Formula; Case; Theory; Remark; E/atom above the bulk metal [eV]; Binding energy per atom relative to free atoms (positive = bound) [eV]
6-atom Re cluster on a free-standing MoS₂ monolayer with 1/16 of the top-layer S atoms removed; minimum-energy configuration found, non-reacted with the surface; DFT-PBEsol; the same calculation in r2SCAN+rVV10 missed its lab check; 2.52; 6.27